First-principles data

Within r2SCAN+rVV10, AlMe2Cl on clean Nb(110) (0.81 intact molecules per nm²) (remark: at best metastable, as a reacted form is lower in r2SCAN+rVV10) is found to have a shortest Al-Nb bond length between adsorbate and surface of 2.79 angstrom, a shortest C-Nb bond length between adsorbate and surface of 2.54 angstrom, a shortest Cl-Nb bond length between adsorbate and surface of 2.50 angstrom, a shortest H-Nb bond length between adsorbate and surface of 2.19 angstrom, a largest Al-Cl bond length change, adsorbed minus free molecule of 0.249 angstrom and a largest Al-C bond length change, adsorbed minus free molecule of 0.110 angstrom.